Simulation summary

C-type yttrium oxide, complex of a Ca substitutional on Y and a N substitutional on O (CaY–NO), charge +2, spin 1, on the Y site with 6 O at a mean 2.28 Å, about C1 symmetry, nucleus: Ca with 5 O at 2.22 to 2.39 Å and 1 N at 2.45 Å, part of the defect, 2.45 Å from the atom with the most spin
functional: DD-PBE0 on HSE06 geometries
⁴³Ca nuclear quadrupole coupling constant: -6.17 MHz
atomic spin population (Voronoi partitioning): 0.021 electrons

AlN (aluminum nitride), complex of a Ca substitutional on Al and a Ca substitutional on Al (CaAl–CaAl), charge +1, spin 3/2, about C1 symmetry, nucleus: Ca with 5 N at 2.16 to 2.73 Å, part of the defect, 2.28 Å from the atom with the most spin
functional: DD-PBE0 on HSE06 geometries
remark: the ground state is unsure
⁴³Ca nuclear quadrupole coupling constant: 3.44 MHz
atomic spin population (Voronoi partitioning): 0.064 electrons